First-principles data

* Ca2As2O7 (P-1): GGA-PBEsol (remark: doubtful) hole effective mass (harmonic mean over directions) 3.142 m_e
* ThCu2P2 (P-3m1): r²SCAN (remark: doubtful: the result may have an error that comes from the set-up or the analysis) compression modulus 104 GPa
* Co3PtNi2 (P2/m): r²SCAN polycrystalline longitudinal elastic wave velocity vl 5.409 km s⁻¹, polycrystalline shear wave velocity 2.765 km s⁻¹, Debye temperature from elastic constants 406.7 K
* CdZn5STe3Se2 (Pm), on the lattice of MgZn5STe3Se2: M08-HX calculated direct band gap 4.069 eV
* HgCdSSe (Cm): HSE06 calculated bandgap energy 0.91 eV
* IrNO2F6 (Cmmm): rev-vdW-DF2 formation enthalpy -1.15 eV/atom
* V2CrB6 (P6/mmm): GGA-PBEsol DOS within ~0.2 eV of EF 0.468 states/eV per atom, spin polarization ratio near the Fermi energy 9.01 %, largest atomic spin magnetic moment 0.973 μB, spin-orbit-induced magnetic anisotropy energy (positive for an easy axis) -0.003 meV/atom, MAE per unit volume (positive for easy-axis anisotropy) -0.070 MJ/m³, orbital moment m_orb of the most strongly magnetic element -0.007 μB
* In2SeS (R3m): r2SCAN+D3(BJ) mean atomic volume 28.0 A^3/atom
* VNb2MoSi4 (Pmmm), at 12 GPa: r²SCAN DOS within ~0.2 eV of EF 0.556 states/eV per atom
* C3I3P3 (R-3c), at 3 GPa: HSE06+D3 electron band mass 0.51 m_e
* RhNi3Cu3Al (R3m): rev-vdW-DF2 (remark: doubtful: it includes the strain energy of another functional's geometry) formation enthalpy -0.09 eV/atom
* GeH3BCl5NSi (P2_1/m): HSE12 calculated bandgap energy 6.85 eV